Computed values

A (111)-oriented surface of double perovskite La$_2$ZnTiO$_6$ was studied in r²SCAN, where its ionization potential equals 6.05 eV. Within r²SCAN, the (010) surface of NaNb2O4(AsO4) (P21/c) is found to have an ionization potential of 7.88 eV. The (0001) surface of Li3LuO3 (R-3) was studied in r²SCAN, where its ionization potential equals 4.00 eV. Within r²SCAN, a (001)-oriented surface of CaCd$_2$O$_3$ (Cmcm) is found to have an ionization potential of 4.84 eV. Within r²SCAN+rVV10, the (100) surface of Ag2SnTe2Se (Cmc21) is found to have an ionization potential of 5.08 eV. A (100)-oriented surface of Na$_3$PaO$_4$ (I4/mmm) was studied in r²SCAN, where its ionization potential equals 3.84 eV. Within r²SCAN+rVV10, a (110)-oriented surface of ordered Ge$_{0.5}$Si$_{0.5}$S$_2$ (I$\bar{4}$) is found to have an ionization potential of 6.16 eV. Within r²SCAN, a (100)-oriented surface of LaSbO$_4$ (P2$_1$/c) is found to have an ionization potential of 5.97 eV. Within r²SCAN, a (001)-oriented surface of CaY$_2$O$_4$ (Pnma) is found to have an ionization potential of 6.03 eV. Within r²SCAN+rVV10, a (01$\bar{1}$1)-oriented surface of SrPa$_2$O$_6$ (P$\bar{3}$m1) is found to have an ionization potential of 6.48 eV. Within r²SCAN, the (101) surface of Li2MgCl4 (Imma) is found to have an ionization potential of 7.48 eV. A (100)-oriented surface of Si$_2$(CN$_2$)N$_2$ (Pba2) was studied in r²SCAN+rVV10, where its ionization potential equals 6.86 eV. A (11$\bar{2}$0)-oriented surface of Ca$_4$PdO$_6$ (R$\bar{3}$c) was studied in r²SCAN+rVV10, where its ionization potential equals 4.31 eV. Within r²SCAN, a (0001)-oriented surface of CsAs$_3$O$_8$ (P$\bar{3}$) is found to have an ionization potential of 5.74 eV. A (311)-oriented surface of joegoldsteinite (MnCr$_2$S$_4$) was studied in r²SCAN, where its ionization potential equals 5.48 eV. Within r²SCAN+U, a (110)-oriented surface of FeTiSbO$_6$ (P4$_2$nm) is found to have an ionization potential of 7.65 eV. Within r²SCAN+rVV10, a (010)-oriented surface of NaAuP (Cmce) is found to have an ionization potential of 3.74 eV. The (0001) surface of Sc6MoO12 (R-3) was studied in r²SCAN+rVV10, where its ionization potential equals 6.99 eV. Within r²SCAN, a (010)-oriented surface of Ba(BF$_4$)F (Pmn2$_1$) is found to have an ionization potential of 10.55 eV. Within r²SCAN, a (110)-oriented surface of BaZn$_2$O$_3$ (Pna2$_1$) is found to have an ionization potential of 3.90 eV. Within r²SCAN, the (120) surface of Al2O3 (Pna21) is found to have an ionization potential of 6.91 eV. A (111)-oriented surface of Cd$_2$FeSbO$_6$ (P2$_1$/c) was studied in r²SCAN, where its ionization potential equals 6.11 eV. The (001) surface of SiP4O12 (Pbcn) was studied in r²SCAN, where its ionization potential equals 9.54 eV. A (0001)-oriented surface of CaSnTeO$_6$ (P312) was studied in r²SCAN, where its ionization potential equals 5.63 eV.